Calculated properties

With rev-vdW-DF2, we obtain for the reaction N2H4* → 2 NH2* on Mo(110) precovered with 7.1 NH per nm² (1.12 nm² cell) (remark: not checked against measurements; the layer has a lower arrangement that the search missed; the search may have missed a lower arrangement of the layer) a ΔE_rxn (species adsorbed separately) of -2.88 eV. With r2SCAN+rVV10, we obtain for the reaction HfCp(OMe)3 → Hf(C5H5)(OMe)2* + OMe* (HfCp(OMe)3 = (cyclopentadienyl)trimethoxohafnium) at a full inhibitor layer of (dimethylamino)trimethylsilane (bound by SiMe3(NMe2) → SiC5H14N* + ½ H2; 1.9 per nm²) on clean ruthenium (0001) surface (1.57 nm² cell) (remark: not checked against measurements; the inhibitors move aside, over an unknown barrier) a reaction energy from the separated reactants to the adsorbed products of -0.63 eV. With RPBE//rev-vdW-DF2, we obtain for *CF3C(O)2CHC(O)CF2O → *CF2C(O)CHC(CF3)(O)O + *O over Cu(111) (remark: not checked against measurements) a ΔE_rxn (species adsorbed separately) of 1.25 eV. Calculations on the reaction Rh(cyclo[CH2CH2CHCHCH2CHCHCH])(EtCp)* → Rh(EtCp)* + cyclo[CH2CH2CHCHCH2CHCHCH]* on Rh(111) with optB88-vdW//rev-vdW-DF2 (remark: this method puts whole depositions too far uphill) yield a ΔE_rxn (species adsorbed separately) of -0.27 eV.